We ran r2SCAN+D3(BJ) on a rhenium-for-gallium substitution in beta-gallium(II) sulfide (1 out of 16) (remark: doubtful: the moment doesn't fit the electron count, so bands are partly filled on this k-mesh) and found that its calculated E_LUMO − E_HOMO is 0.000 eV.
When a neutral sulfur vacancy (site 3 of 4) in Cd₂STe in R3m, #160 (48 atoms per supercell) is calculated with SOGGA, the calculated E_LUMO − E_HOMO is 0.000 eV.
We ran mTASK on In₅N₂P₃ in Cm, #8 and found that its calculated E_LUMO − E_HOMO is 0.128 eV.
We ran DFT (LDA) on neutral interstitial copper in K₂YSbS₄ in P2/m, #10 (32 atoms per supercell) and found that its calculated E_LUMO − E_HOMO is 0.000 eV.
When a neutral Ga vacancy (site 4 of 4) in In3Ga4AlSb8 in Cm (48-atom cell) is calculated with DFT-HSE06 (remark: doubtful: a hybrid seldom loses a moment, so this one has probably kept a false state from its start), the calculated E_LUMO − E_HOMO is 0.000 eV, the total magnetic moment per cell is 0.000 μB and the maximum local spin moment is 0.000 μB.
When an antimony-for-tin substitution in Ba₂ZnSn in P2₁/m, #11 (1 out of 8) is calculated with DFT-r2SCAN, the calculated E_LUMO − E_HOMO is 0.000 eV.
When a neutral sodium self-interstitial in Rb₃NaRu₂O₈ in P3̄m1, #164 (28 atoms per supercell) is calculated with B3PW91, the calculated E_LUMO − E_HOMO is 1.145 eV, the total magnetic moment per cell is 7 μB and the maximum local spin moment is 1.114 μB.
When Hg substituting for Cu in 2H-ScCuO2 in P63/mmc (1 in 8) is calculated with RS-DDH, the calculated E_LUMO − E_HOMO is 1.162 eV, the total magnetic moment per cell is 1 μB and the maximum local spin moment is 0.145 μB.